1. reaction cyclo[CCHCHCHCHCHCHCH]* → CHCHCHCHCHCCHCH* on Al/Cu-terminated η2-CuAl(001) (axes b < c < a): r2SCAN+rVV10//rev-vdW-DF2 (remark: not checked against measurements) energy of reaction with all species adsorbed separately 0.19 eV